Compound	Space group	System	Method	Remark	Result
Al3AuCa3Ge2	P-62m	-	AM05	-	near-Fermi-level density of states (DOS, window half-width ≈ 0.2 eV) 0.191 states/eV per atom
CaMgPt2Al	I-4m2	-	HSE06 hybrid DFT	-	near-Fermi-level density of states (DOS, window half-width ≈ 0.2 eV) 0.328 states/eV per atom
CuRh5	P4/mmm	at 16 GPa	vdW-DF-cx	-	near-Fermi-level density of states (DOS, window half-width ≈ 0.2 eV) 1.213 states/eV per atom
Ga6Ir2CeLa	Amm2	-	HSE06 hybrid DFT	-	near-Fermi-level density of states (DOS, window half-width ≈ 0.2 eV) 0.586 states/eV per atom
MoHfS3Te	P3m1	+0.8% biaxial strain in the (0001) plane	HSE06 hybrid DFT	-	near-Fermi-level density of states (DOS, window half-width ≈ 0.2 eV) 0.234 states/eV per atom
Pt3Ni2	C2/m	-	r2SCAN meta-GGA	-	near-Fermi-level density of states (DOS, window half-width ≈ 0.2 eV) 0.971 states/eV per atom; spin polarization near the Fermi level -61.06 %; maximum local spin moment 0.944 μ_B
VTaMo2C4	R-3m	-	r2SCAN meta-GGA	-	near-Fermi-level density of states (DOS, window half-width ≈ 0.2 eV) 0.528 states/eV per atom
Hf3ZrC2S2	P3m1	-	LAK	-	near-Fermi-level density of states (DOS, window half-width ≈ 0.2 eV) 0.183 states/eV per atom
Zr4CdGa	I422	-	HSEsol+SOC	-	near-Fermi-level density of states (DOS, window half-width ≈ 0.2 eV) 0.593 states/eV per atom
NbTaHfC3	P3m1	+1.2% biaxial strain in the (11-20) plane	vdW-DF	-	near-Fermi-level density of states (DOS, window half-width ≈ 0.2 eV) 0.293 states/eV per atom
NiFe2Mo	P4/mmm	at 2.5 GPa	r2SCAN meta-GGA	doubtful	near-Fermi-level density of states (DOS, window half-width ≈ 0.2 eV) 0.674 states/eV per atom; average Fermi velocity 3.306 10⁵ m/s; spin polarization near the Fermi level -7.47 %; maximum local spin moment 1.910 μ_B
Al2RhRu2Ti	Cmmm	-	DFT-LDA	-	near-Fermi-level density of states (DOS, window half-width ≈ 0.2 eV) 0.421 states/eV per atom
NiRu5	P-6m2	at 20 GPa	DFT-LDA	-	near-Fermi-level density of states (DOS, window half-width ≈ 0.2 eV) 0.866 states/eV per atom
AgSrBaGe	R3m	-	r2SCAN meta-GGA	-	near-Fermi-level density of states (DOS, window half-width ≈ 0.2 eV) 0.713 states/eV per atom; average Fermi velocity 2.818 10⁵ m/s; direction-averaged Drude plasma frequency 2.171 eV; basal-plane Drude plasma energy ħω_p 2.593 eV; intraband plasma energy for polarisation parallel to the c axis 0.830 eV; orientation-averaged ρλ product 34.26 10⁻¹⁶ Ω m²
RuGe	R-3m	-	HSE06 hybrid DFT	-	near-Fermi-level density of states (DOS, window half-width ≈ 0.2 eV) 0.984 states/eV per atom; average Fermi velocity 3.376 10⁵ m/s
Ru2Nb	I4/mmm	on the lattice of MoRu2	optB88-vdW	-	near-Fermi-level density of states (DOS, window half-width ≈ 0.2 eV) 0.928 states/eV per atom; average Fermi velocity 4.104 10⁵ m/s
Ta4Mo3	P6/mmm	on the lattice of Ta4Cr3	r2SCAN+rVV10	-	near-Fermi-level density of states (DOS, window half-width ≈ 0.2 eV) 0.865 states/eV per atom
MnFeIrSn	Pmmm	-	r2SCAN meta-GGA	-	near-Fermi-level density of states (DOS, window half-width ≈ 0.2 eV) 0.472 states/eV per atom; average Fermi velocity 4.304 10⁵ m/s; spin polarization near the Fermi level -40.82 %; isotropic shear modulus μ (Hill approximation) 70.11 GPa; modulus of elasticity (Hill average) 184.0 GPa; maximum local spin moment 3.721 μ_B
RuWSi2	P-6m2	-	DFT-LDA	-	near-Fermi-level density of states (DOS, window half-width ≈ 0.2 eV) 0.465 states/eV per atom; average Fermi velocity 4.021 10⁵ m/s
AlCuAgIr	F-43m	on the lattice of IrPdCuAl	HISS	-	near-Fermi-level density of states (DOS, window half-width ≈ 0.2 eV) 0.260 states/eV per atom; average Fermi velocity 9.864 10⁵ m/s
SnAg5	P-62m	+2% biaxial strain in the (0001) plane	TM	-	near-Fermi-level density of states (DOS, window half-width ≈ 0.2 eV) 0.338 states/eV per atom
YSrB2O6	R-3	-	WC	doubtful: the average over energy may be far from the value at the Fermi level itself, and can even change the other way	near-Fermi-level density of states (DOS, window half-width ≈ 0.2 eV) 0.803 states/eV per atom
Si5C3	R3m	+1% uniaxial strain along [0001]	GGA-PBEsol	-	near-Fermi-level density of states (DOS, window half-width ≈ 0.2 eV) 0.231 states/eV per atom; strain energy per atom 0.879 meV atom⁻¹; uniaxial normal stress (compression negative) 1.557 GPa
Pt2Ga2Al	P-3m1	on the lattice of Ni2Ga2Al	rSCAN	-	near-Fermi-level density of states (DOS, window half-width ≈ 0.2 eV) 0.147 states/eV per atom